Zr2Si (P-62m) by DFT-HSE06 → energy of formation -0.82 eV per atom [experiment: Zr2Si (tetragonal, I4/mcm): formation enthalpy -208.5 kJ/mol]